Calculated properties

The (211) facet of Pd₄Pt₄Cd (space group I4/mmm) was studied in r²SCAN, where its surface formation energy equals 1.7 J m-2.

Within r2SCAN+rVV10, Bi4Se3S3 (space group Pmc21) is found to have a V/N of 27 Å^3/atom.

Within an optimally tuned hybrid, Sc₂TiO₅ (space group Cmc2₁) is found to have a calculated band gap Eg of 5.6 eV.

The (111) facet of HfCoPt₂ (space group P4/mmm) was studied in RPBE, where its RPBE-calculated hydrogen adsorption energy ΔE_H* equals -0.47 eV, its RPBE-calculated sulfur adsorption energy ΔE_S* equals -1.89 eV and its RPBE adsorption energy difference E_ads(H) − E_ads(S) equals 1.43 eV.